Calculated properties

Compound	Space group	System	Method	Remark	Result
KI	-	(001) film, about 10 Å thick, with Rb for the outermost K	DFT (PBEsol)	-	conduction band minimum below the vacuum level 1.48 eV
tin silicide (SnSi2)	P3m1	-	DFT (PBE)	-	calculated occupied-unoccupied gap 0.107 eV
TaMoS2Se2	P3m1	-	r2SCAN meta-GGA	doubtful	electronic DOS in a window of about ±0.4 eV centered on the Fermi energy 0.340 states/eV per atom
LaGe2NbO8	I-4m2	-	DFT (PBEsol)	-	volume per atom 12.6 Å³ per atom
GeSi3C3Sn	P3m1	(11-20) surface plane, slab thickness = 5.1 Å	DFT (PBE)	-	electronic DOS in a window of about ±0.2 eV centered on the Fermi energy 0.426 states/eV per atom
orthorhombic PdSi	-	(100) surface plane, slab thickness = 11.2 Å	r2SCAN meta-GGA	-	electronic DOS in a window of about ±0.2 eV centered on the Fermi energy 0.397 states/eV per atom
L10 NiFe	-	(101) surface plane, slab thickness = 10.3 Å	DFT (PBE)	-	net spin moment 1.68 μB per atom
scandium indium nitride (ScInN2)	R-3m	-	r2SCAN meta-GGA	doubtful: it includes the strain energy of another functional's geometry	E_form -1.05 eV atom⁻¹